DFT results

HISS predicts that C_i near the interface of nitrided SiO2 with polar-face 4H-SiC (1.8 Å into the amorphous SiO2 from interface 1, the Si face, (0001), of 4H-SiC against nitrided SiO2, bonded to 1 C + 1 H at charge +2, bonded to 1 C + 2 Si at charge -2) (remark: one site in one model; one charge is only metastable; the defect moves or rebonds away from this site; the same calculation in HSE06 missed its lab check) has a transition level above valence band of 4H-SiC (0/-1) of 3.69 eV.
HSE predicts that t-phase Hf0.5Zr0.5O2 (P42/nmc) with 6.25% Ag (cation-site basis) and 4.69% compensating O vacancies (O-site basis) (zero stress, one Hf15Zr15Ag2O61 special quasirandom structure (SQS)) (remark: not checked against measurements; the tetragonal cell is distorted, and is tetragonal only on average) has a shortest edge of the pseudocubic cell of 5.106 Å, a middle edge of the pseudocubic cell of 5.114 Å and a longest edge of the pseudocubic cell of 5.169 Å.
rev-vdW-DF2 predicts that the reaction MoH2Cp2* → MoHCp2* + H* on Mo(110) precovered with 4.6 H per nm² (slab area 1.75 × 10⁻¹⁴ cm² per cell) (remark: this method missed its lab check on clean surfaces' barriers) has an energy of the transition state less that on the clean surface, both relative to the gas of 0.12 eV.
r²SCAN predicts that interstitial Cl in Ta2C (P-3m1) (most stable site, Cl takes a site of C and pushes that atom out, Cl next to 6 Ta, host C displaced off the lattice sites) has a Bader charge of Cl of -1.15 e and a Bader volume of Cl of 14.3 Å³.